Cu (Fm3̄m, cubic), interstitial Cu at the 60° dislocation with Burgers vector b = 1/2⟨110⟩, dislocation with b = 1/2⟨110⟩ lying along ⟨110⟩ in the (111) slip plane, defect–image distance 7.6 Å along the line; DFT (PBEsol); distance from the dislocation core center to the most stable site 1.2 Å; excess Voronoi volume of its most stable site in the clean dislocation core 2.0 %